Q: What does B3LYP-D4/C-PCM with no outer waters give for aqueous [Ge(C2O4)2(OH)2]²⁻ (octahedral, singlet, ligand bound by 4 carboxyl O; ligand, in any protonation state: oxalate)?
A: The d_min(Ge–O_carboxyl) is 1.949 Å, the largest distance from Ge to a coordinated carboxyl O atom is 1.990 Å and the bond distance between germanium and the hydroxyl oxygen is 1.825 Å.